In2GaAl3As6 (P3m1), V_As^{0} defect (site 2 of 6), simulation box of 36 atoms by PBEsol (remark: doubtful) -> net spin moment of the cell 0.333 μB, largest spin moment on one atom 0.032 μB